With HSE06, we obtain for protoenstatite (magnesium metasilicate) a theoretical E_g of 6.63 eV. Experiment gives MgSiO3 (enstatite, Pbca) a band gap of 8.8 eV (300 K, normal-incidence specular reflectance).

Calculations on a (130)-oriented surface of HfY4N5 [#79] with r²SCAN yield a surface energy of 1.23 J m-2.

Calculations on W2Si3 [I4/mmm] with r²SCAN yield a theoretical E_g of 0.00 eV.

With r²SCAN, we obtain for V7Ti5Ge8C8 [#164] a G-modulus of 110 GPa and an E-modulus of 275 GPa.

With r²SCAN, we obtain for Zn24Se6S17 [#6] a compression modulus of 70 GPa.

Calculations on ScMgLa2SiN5 [#2] with r²SCAN+rVV10 yield a theoretical E_g of 0.75 eV.

With r²SCAN, we obtain for Mn2NiPd5 [Cmmm] a mean atomic volume of 14.3 Å³ per atom.

Calculations on LiScHf4Zr15O39 [P1] with r²SCAN yield a compression modulus of 192 GPa.

Calculations on a (310)-oriented surface of ordered Ge0.625Si0.375 [#215] with r²SCAN yield an E_vac − E_VBM of 5.08 eV.

With r²SCAN+rVV10, we obtain for a (331)-oriented surface of Zn2CuPt [#225] a surface energy of 1.63 J m-2.

Calculations on AlSi4C4N [#160] with HSE06 yield a theoretical E_g of 2.73 eV.

Calculations on TaCuKRbSe4 [#22] with r²SCAN+rVV10 yield a compression modulus of 22 GPa.

Calculations on CdBeTe2 [Pca21] with HSE06 yield a theoretical E_g of 2.71 eV.

With r²SCAN, we obtain for Ti12SiN16 [#217] a G-modulus of 173 GPa and an E-modulus of 425 GPa.

Calculations on PbBaKF5 [#156] with r²SCAN+U yield a compression modulus of 37 GPa.

With PBEsol, we obtain for the (112) surface of TaCoSi [Pnma] (no spin) a WF of 4.68 eV.